* Sn3CdSe4 [P4/mmm]: PET-MAD-S 1.6 (machine-learned potential) (remark: without LO-TO splitting) top zone-centre optical mode 148 cm⁻¹
* Au4Ca5Ge [P4/mmm]: DFT (PBEsol) (remark: without LO-TO splitting) top zone-centre optical mode 203 cm⁻¹